First-principles data

crystal & space group & case & method & remark & result & experiment \\
\hline
Cs₂ThPbSeS₃ & Pm, #6 & - & DFT-PBEsol & - & m_e* 0.64 m_e & - \\
Ca₃Sb₂S₄Te₂ & R3̄m, #166 & -1.5% biaxial strain in the (0001) plane & rVV10 & without LO-TO splitting & maximum zone-center phonon frequency (no LO-TO splitting) 310 cm⁻¹ & - \\
LaSr₂Ca₃ intermetallic & P4/mmm, #123 & - & DFT-PBEsol & - & frequency of the lowest Γ-point optical mode (negative values denote imaginary frequencies) 44.47 cm⁻¹ & - \\
K₃AuS₂ (potassium gold sulfide) & R3̄c, #167 & - & DFT (LDA) & doubtful & m_h* (harmonic average over directions) 4.187 m_e & - \\
KInO₂ (potassium indium oxide) & P6₃/mmc, #194 & - & DFT-r2SCAN & - & computed E_g^dir 2.898 eV & - \\
Bi₂Si₂O₇ & C2/m, #12 & at 3 GPa & DFT-r2SCAN & - & cell parameter a 7.076 angstrom; b lattice parameter 9.000 angstrom; length of lattice vector c 4.700 angstrom; crystal density 6.590 g/cm3; avg. NN distance r_NN 1.744 angstrom; shortest O–neighbor distance in the first coordination shell 1.618 angstrom & - \\
alpha-V₂O₅ & Pmmn, #59 & +1.5% biaxial strain in the (100) plane & DFT-PBEsol & - & frequency of the lowest Γ-point optical mode (negative values denote imaginary frequencies) 66.16 cm⁻¹; average ε_∞ 5.337; zero-frequency electronic refractive index (directional average) 2.310 & unstrained V2O5 (Pmmn): electronic permittivity 4, refractive index 2.42 \\
In2AlGaSbAs3 & Cm & - & HSEsol+SOC & - & m_e* 0.05 m_e & - \\